With r²SCAN, from the elastic constants, we obtain for ScTi7Ta8C16 (#2) a polycrystalline longitudinal sound velocity of 7.75 km/s, a polycrystalline transverse sound velocity of 4.76 km/s and an elastic Debye temperature of 708 K.
Calculations on Hf2CuAs (#11) with r²SCAN, from the elastic constants yield a polycrystalline longitudinal sound velocity of 4.78 km/s, a polycrystalline transverse sound velocity of 2.72 km/s and an elastic Debye temperature of 345 K.
With r²SCAN, from the elastic constants, we obtain for ordered ScSe0.75S0.25 (#65) a polycrystalline longitudinal sound velocity of 5.70 km/s, a polycrystalline transverse sound velocity of 3.15 km/s and an elastic Debye temperature of 377 K.
With r²SCAN, from the elastic constants, we obtain for Lu2ZrO5 (Cmcm) a polycrystalline longitudinal sound velocity of 5.70 km/s, a polycrystalline transverse sound velocity of 2.82 km/s and an elastic Debye temperature of 379 K.
Calculations on Li2SrP2 (I4/mmm) with r²SCAN, from the elastic constants yield a polycrystalline longitudinal sound velocity of 6.18 km/s, a polycrystalline transverse sound velocity of 3.96 km/s and an elastic Debye temperature of 488 K.
With r²SCAN, from the elastic constants, we obtain for Y4ZrN5 (Immm) a polycrystalline longitudinal sound velocity of 7.80 km/s, a polycrystalline transverse sound velocity of 4.77 km/s and an elastic Debye temperature of 650 K.
With r²SCAN+rVV10, from the elastic constants, we obtain for MgAl(HPO4)(PO4)·2H2O (#4) a polycrystalline longitudinal sound velocity of 6.15 km/s, a polycrystalline transverse sound velocity of 3.71 km/s and an elastic Debye temperature of 571 K.
Calculations on arsenopyrite-type FeAsTe with r²SCAN, from the elastic constants yield a polycrystalline longitudinal sound velocity of 5.60 km/s, a polycrystalline transverse sound velocity of 3.53 km/s and an elastic Debye temperature of 440 K.
With r²SCAN+rVV10, from the elastic constants, we obtain for YScS2 (#166) a polycrystalline longitudinal sound velocity of 6.41 km/s, a polycrystalline transverse sound velocity of 3.51 km/s and an elastic Debye temperature of 416 K.
Calculations on ScAu2 (I4/mmm) with r²SCAN+rVV10, from the elastic constants yield a polycrystalline longitudinal sound velocity of 3.97 km/s, a polycrystalline transverse sound velocity of 2.01 km/s and an elastic Debye temperature of 252 K.
Calculations on CuZn2GaTe4 (#121) with r²SCAN+rVV10, from the elastic constants yield a polycrystalline longitudinal sound velocity of 3.93 km/s, a polycrystalline transverse sound velocity of 2.13 km/s and an elastic Debye temperature of 233 K.
With r²SCAN+rVV10, from the elastic constants, we obtain for Nb2Se (#129) a polycrystalline longitudinal sound velocity of 4.34 km/s, a polycrystalline transverse sound velocity of 2.47 km/s and an elastic Debye temperature of 283 K.